{"compound": "beta-Ga2O3", "space_group": "C2/m", "system": "Fe on Ga's site, on the Ga site with 6 O neighbours at a mean 2.00 Å, net spin 4 μB at charge +1 and 5 μB at charge 0", "method": "DD-r2SCAN", "remark": "the spin is unsure", "ΔQ in the one-dimensional configuration coordinate diagram (+1/0) [amu^½ Å]": 2.07, "maximum atomic displacement between charge states +1 and 0 [angstrom]": 0.15}